B2 PdMn / optB88-vdW (remark: not the ground state) / DOS near EF (about ±0.2 eV) 0.560 states/eV per atom / spin polarization around the Fermi energy -53.55 % / largest atomic spin magnetic moment 3.938 Bohr magnetons [lab value: PdMn (CuAuI type, P4/mmm): ordered moment = 4.4 μB (for Mn, 298 K, neutron diffraction)]
SnGe3 (P-4m2), +2% uniaxial strain along [110], other dimensions held / DFT (LDA) / DOS near EF (about ±0.2 eV) 0.060 states/eV per atom / energy relative to the unstrained structure 3.004 meV atom⁻¹ / longitudinal stress in uniaxial tension (+) or compression (−) 1.937 GPa
trigonal NbTaS₃Se (P3m1), ε_biax = +0.8% in the (0001) plane / LDA (VWN) / DOS near EF (about ±0.2 eV) 0.851 states/eV per atom
tetragonal RuTiSr₂O₆ (I4/m) / PBE+U / DOS near EF (about ±0.2 eV) 0.587 states/eV per atom
δ-WN (P-6m2) / RPBE / DOS near EF (about ±0.2 eV) 0.538 states/eV per atom / average Fermi velocity 6.811 10⁵ m/s
orthorhombic Nb₂AsP (Imm2), ε_biax = -0.5% in the (001) plane / DFT-PBE (remark: doubtful) / DOS near EF (about ±0.2 eV) 0.184 states/eV per atom
PtSi (P213) / DFT-PBE / DOS near EF (about ±0.2 eV) 0.259 states/eV per atom
tetragonal NiAuCaP₂ (I4̄m2) / BLYP / DOS near EF (about ±0.2 eV) 0.344 states/eV per atom
rhombohedral FeBi₂LuO₆ (R3̄), pressure: 20 GPa / DFT-PBEsol / DOS near EF (about ±0.2 eV) 0.421 states/eV per atom / spin polarization around the Fermi energy -99.47 % / largest atomic spin magnetic moment 0.879 Bohr magnetons
hexagonal NbSe₂ (P6₃/mmc), pressure: 1 GPa / optB88-vdW / DOS near EF (about ±0.2 eV) 0.866 states/eV per atom
tetragonal AlMgNi₆C₂ (P4/mmm), pressure: 10 GPa / AM05 / DOS near EF (about ±0.2 eV) 0.505 states/eV per atom
tetragonal Ni₃Co₃Fe₂ (P4̄m2), +4.5% [110]/[001] shear strain / DFT-PBEsol / DOS near EF (about ±0.2 eV) 0.765 states/eV per atom / spin polarization around the Fermi energy -54.60 % / largest atomic spin magnetic moment 2.678 Bohr magnetons / energy relative to the unstrained structure 11.41 meV atom⁻¹ / τ_shear 7.586 GPa